r2SCAN molecular dynamics gives the recoil ejection of Hf from the surface of rearranged form of bare monoclinic HfO2(001), then modified (added HCl: 0.9 per nm²) (outward normal kick, Hf site with 5 Hf-O and 1 Hf-Cl bonds to the surface, 1.97 Å down from the uppermost atom, 1.06 nm² surface cell at 0 K) (remark: not checked against measurements; it probably comes clear as an ion, and the cost of making it neutral is counted; may be off, as the trajectory didn't conserve energy well; it passes close to another atom; from the kinematics of one elastic head-on hit from behind, so not a sputtering threshold) a minimum incident He ion energy to reach the recoil threshold of 199 eV, a minimum incident Ne ion energy to reach the recoil threshold of 46.9 eV, a minimum incident Ar ion energy to reach the recoil threshold of 28.6 eV, a minimum incident Kr ion energy to reach the recoil threshold of 19.7 eV, a minimum incident Xe ion energy to reach the recoil threshold of 17.5 eV and a critical electron-beam energy for recoil ejection of 787 keV. r2SCAN+rVV10 gives the reaction O-Si(SiCl3)Cl(OH)* + H2O → O-Si(SiCl3)(OH)2* + HCl (co-reactant's ligand exchange; following O-H* + Si2Cl6 → O-Si(SiCl3)Cl2* + HCl and then O-Si(SiCl3)Cl2* + H2O → O-Si(SiCl3)Cl(OH)* + HCl; the grafted Si is bonded to one O of the surface; SiCl3 = trichlorosilyl) on (101)-oriented alpha-cristobalite SiO₂ with a silanol number of 4.9 OH/nm2 (all single silanols) (simulation box cross-sectional area: 1.63 nm2) (remark: so low a frequency is only rough) a transition-state ν_imag (lower bound) of 98 cm^-1.